Q: What does GGA-PBEsol give for MoSi5Ge6 (P3m1)?
A: The lowest Γ-point phonon frequency excluding acoustic modes (imaginary reported as negative) is 19.15 cm^-1.